Simulation summary

* tetragonal Fe1 Ir2 Mo1 (space group P4/mmm, no. 123), +2.4% axial strain in the [001] direction: r2SCAN+SOC volume 13.6 Å³ per atom
* orthorhombic carbon disulfide (space group Cmce, no. 64), at 0.5 GPa: LDA (remark: doubtful: it relaxed to a cell whose proportions differ from the given one's by over 8%) volume 20.7 Å³ per atom
* Zr2AgAuCd4 (space group Amm2): r2SCAN volume 20.3 Å³ per atom
* Si5C3 (space group P-4m2), at 6 GPa: r2SCAN volume 11.5 Å³ per atom